{"compound": "WMoSO₃", "space_group": "Amm2", "method": "GGA-PBEsol", "remark": "doubtful: the cell and its end members may not have kept one structure", "energy of mixing from WMoO4 and WMoS4 in the Cmmm structure [meV/atom]": 145.9}